Calculated properties

According to r²SCAN, from the optical spectrum, BaMg3In [I4mm] has a Drude plasma frequency of 4.03 eV.

According to r²SCAN, from the optical spectrum, CaGaAl [P-6m2, #187] has a Drude plasma frequency of 5.28 eV.